First-principles data

Calculations on the (110) surface of MoO3 (space group Pna21) (ending in 2 O over Mo2O3) with r2SCAN meta-GGA yield a Δz of surface O (positive away from the slab center) of 0.16 angstrom. Calculations on interstitial H in Lu2Sn2O7 (space group Fd-3m) with DD-RSH-CAM yield a trap level E_t − E_v (+1/-1) of 4.55 eV and a trap depth E_c − E_t (+1/-1) of 1.09 eV. With HSE06 hybrid DFT, we obtain for a (001)-oriented LaBi2O4I surface (space group P4/mmm) (top layer half a plane of I, then Bi, from the bulk band edges) an E_vac − E_CBM of 5.2 eV. Calculations on the B vacancy in CuBSe2 (space group Pna2_1) (in the growth that favours it most) with r2SCAN with HSE06 band edges yield a formation energy at the VBM for charge state 0 of 2.00 eV, a formation energy at the VBM for charge state -1 of 2.16 eV, a formation energy at the VBM for charge state -2 of 2.68 eV and a formation energy at the VBM for charge state -3 of 3.64 eV.